DFT-PBEsol predicts that U2Co3Be (space group P63/mmc) has a density of 14.30 g/cm³, an energy above competing phases of -10 meV/atom and a states at Fermi level of 1.10 per eV per atom.
DFT-r2SCAN gives CsRh₁₀Al₈Te₂ (space group P4/mmm, no. 123) a formation energy of -1.0 eV/atom.
DFT-HSE06 predicts that Ra₂ZnTeO₆ (space group Fm3̄m, no. 225) has a net magnetic moment of 0.0 μB/atom.
r2SCAN+rVV10 gives RbKCa₄Cl₁₀ (space group C2/m, no. 12) a volume of 34 Å³/atom.
DFT-r2SCAN predicts that LaTi3NbN5 (space group Pmmn) has a formation energy of -1.7 eV/atom.
r2SCAN+rVV10 predicts that CsNi₂₅Sn₅Te₁₀ (space group P4/m, no. 83) (remark: the magnetic order is undecided) has a net magnetic moment of 0.1 μB/atom.
the study of adsorption in the RPA (on RPBE's orbitals and r2SCAN's structures) predicts that Co₂OsGe₄Te₂(100) (space group P2₁/c, no. 14) (sites: 1) has an adsorption energy of H in the RPA of -0.20 eV.
DFT-r2SCAN gives NaGdCu₈Mg₂Si₄Te₄Se₁₂ (space group Pm, no. 6) a density of 5.09 g/cm³, an energy above competing phases of 75 meV/atom and a cohesive energy of 3.64 eV/atom.